Calculated properties

alpha-magnesium silver antimonide, temperature: 900, bands: hse06, carriers: holes, doping: 19
functional: phonons at Γ and the response to a field (r²SCAN+rVV10)
static relative permittivity supplied to AMSET: 30.4
effective phonon energy for polar optical scattering: 24 meV

stolzite (lead(II) tungstate), temperature: 900, bands: hse06, carriers: electrons, doping: 19
functional: phonons at Γ and the response to a field (r²SCAN)
static relative permittivity supplied to AMSET: 23.9
effective phonon energy for polar optical scattering: 30 meV

cinnabar-type mercuric selenide, temperature: 600, bands: hse06, carriers: electrons, doping: 19
functional: phonons at Γ and the response to a field (r²SCAN+rVV10)
static relative permittivity supplied to AMSET: 23.0
effective phonon energy for polar optical scattering: 12 meV

ScNiAs in F-43m, temperature: 300, bands: hse06, carriers: holes, doping: 19
functional: phonons at Γ and the response to a field (r²SCAN)
static relative permittivity supplied to AMSET: 19.6
effective phonon energy for polar optical scattering: 34 meV

Mo4SiO8 in F-43m, temperature: 900, bands: hse06, carriers: electrons, doping: 19
functional: phonons at Γ and the response to a field (r²SCAN)
static relative permittivity supplied to AMSET: 9.2
effective phonon energy for polar optical scattering: 67 meV

ordered Sn3As3.5P0.5 in C2, temperature: 900, bands: hse06, carriers: holes, doping: 19
functional: phonons at Γ and the response to a field (r²SCAN+rVV10)
static relative permittivity supplied to AMSET: 17.1
effective phonon energy for polar optical scattering: 26 meV

PbSn3Se4 in Pm, temperature: 900, bands: hse06, carriers: electrons, doping: 19
functional: phonons at Γ and the response to a field (r²SCAN+rVV10)
static relative permittivity supplied to AMSET: 34.0
effective phonon energy for polar optical scattering: 20 meV

In5As3S3 in Pmm2
functional: phonons at Γ and the response to a field (r²SCAN+rVV10)
static relative permittivity supplied to AMSET: 12.7
effective phonon energy for polar optical scattering: 22 meV

NaAgIn2Se4 in R-3m, temperature: 600, bands: hse06, carriers: holes, doping: 19
functional: phonons at Γ and the response to a field (r²SCAN+rVV10)
static relative permittivity supplied to AMSET: 20.7
effective phonon energy for polar optical scattering: 24 meV

CaPb4Se5 in R-3m
functional: phonons at Γ and the response to a field (r²SCAN+rVV10)
static relative permittivity supplied to AMSET: 73.1
effective phonon energy for polar optical scattering: 19 meV

Rh3IrS6 in P-1, temperature: 900, bands: hse06, carriers: holes, doping: 19
functional: phonons at Γ and the response to a field (r²SCAN+rVV10)
static relative permittivity supplied to AMSET: 21.1
effective phonon energy for polar optical scattering: 28 meV

PbS3 in P21/m
functional: phonons at Γ and the response to a field (r²SCAN+rVV10)
static relative permittivity supplied to AMSET: 24.7
effective phonon energy for polar optical scattering: 24 meV

tetragonal CsN3 in I4/mcm, temperature: 600, bands: hse06, carriers: holes, doping: 19
functional: phonons at Γ and the response to a field (r²SCAN)
static relative permittivity supplied to AMSET: 5.7
effective phonon energy for polar optical scattering: 20 meV

ZrIBr in Pnnm, temperature: 900, bands: hse06, carriers: holes, doping: 19
functional: phonons at Γ and the response to a field (r²SCAN)
static relative permittivity supplied to AMSET: 10.1
effective phonon energy for polar optical scattering: 28 meV

ZnWN2 in P63/mmc
functional: phonons at Γ and the response to a field (r²SCAN)
static relative permittivity supplied to AMSET: 29.9
effective phonon energy for polar optical scattering: 31 meV

chalcopyrite copper gallium ditelluride in I-42d, temperature: 300, carriers: holes, doping: 19
functional: phonons at Γ and the response to a field (r²SCAN+rVV10)
static relative permittivity supplied to AMSET: 13.3
effective phonon energy for polar optical scattering: 25 meV

ordered Cd0.5Zn0.5As2 in F222, temperature: 900, bands: hse06, carriers: holes, doping: 19
functional: phonons at Γ and the response to a field (r²SCAN+rVV10)
static relative permittivity supplied to AMSET: 18.6
effective phonon energy for polar optical scattering: 15 meV

HgCd3Sb3As2P3 in P1
functional: phonons at Γ and the response to a field (r²SCAN)
static relative permittivity supplied to AMSET: 21.6
effective phonon energy for polar optical scattering: 11 meV

Ag4WO5 in I-4, temperature: 600, bands: hse06, carriers: holes, doping: 19
functional: phonons at Γ and the response to a field (r²SCAN+U)
static relative permittivity supplied to AMSET: 7.9
effective phonon energy for polar optical scattering: 22 meV

scheelite-type rubidium pertechnetate, temperature: 900, bands: hse06, carriers: electrons, doping: 19
functional: phonons at Γ and the response to a field (r²SCAN)
static relative permittivity supplied to AMSET: 5.1
effective phonon energy for polar optical scattering: 21 meV

Zn4SbPI2 in I-42m, temperature: 900, bands: hse06, carriers: electrons, doping: 19
functional: phonons at Γ and the response to a field (r²SCAN+rVV10)
static relative permittivity supplied to AMSET: 11.4
effective phonon energy for polar optical scattering: 18 meV

Na2InAlSn4 in P21, temperature: 900, bands: hse06, carriers: electrons, doping: 19
functional: phonons at Γ and the response to a field (r²SCAN)
static relative permittivity supplied to AMSET: 24.5
effective phonon energy for polar optical scattering: 13 meV

Cd2AuGaTe4 in I-4, temperature: 600, bands: hse06, carriers: holes, doping: 19
functional: phonons at Γ and the response to a field (r²SCAN+rVV10)
static relative permittivity supplied to AMSET: 14.4
effective phonon energy for polar optical scattering: 14 meV

chalcopyrite BeGeAs2
functional: phonons at Γ and the response to a field (r²SCAN)
static relative permittivity supplied to AMSET: 12.2
effective phonon energy for polar optical scattering: 34 meV

CdZnSb4 in P212121, temperature: 600, bands: hse06, carriers: electrons, doping: 19
functional: phonons at Γ and the response to a field (r²SCAN)
static relative permittivity supplied to AMSET: 13.8
effective phonon energy for polar optical scattering: 15 meV

SnGeSe2 in R3m, temperature: 300, bands: hse06, carriers: holes, doping: 19
functional: phonons at Γ and the response to a field (r²SCAN+rVV10)
static relative permittivity supplied to AMSET: 100.0
effective phonon energy for polar optical scattering: 20 meV

monoclinic gallium sesquisulfide, temperature: 300, bands: hse06, carriers: electrons, doping: 19
functional: phonons at Γ and the response to a field (r²SCAN)
static relative permittivity supplied to AMSET: 9.3
effective phonon energy for polar optical scattering: 31 meV

Ga2Se5 in C2, temperature: 900, bands: hse06, carriers: holes, doping: 19
functional: phonons at Γ and the response to a field (r²SCAN+rVV10)
static relative permittivity supplied to AMSET: 14.6
effective phonon energy for polar optical scattering: 25 meV

TlCuHfS3 in Cmcm, temperature: 900, bands: hse06, carriers: electrons, doping: 19
functional: phonons at Γ and the response to a field (r²SCAN)
static relative permittivity supplied to AMSET: 34.9
effective phonon energy for polar optical scattering: 23 meV

CdZnSb2 in P212121, temperature: 600, bands: hse06, carriers: electrons, doping: 19
functional: phonons at Γ and the response to a field (r²SCAN+rVV10)
static relative permittivity supplied to AMSET: 29.5
effective phonon energy for polar optical scattering: 12 meV

SrGa2P2 in P2/m, temperature: 900, bands: hse06, carriers: holes, doping: 19
functional: phonons at Γ and the response to a field (r²SCAN)
static relative permittivity supplied to AMSET: 16.2
effective phonon energy for polar optical scattering: 32 meV

As2S3 in P63, temperature: 600, bands: hse06, carriers: electrons, doping: 21
functional: phonons at Γ and the response to a field (r²SCAN+rVV10)
static relative permittivity supplied to AMSET: 8.2
effective phonon energy for polar optical scattering: 33 meV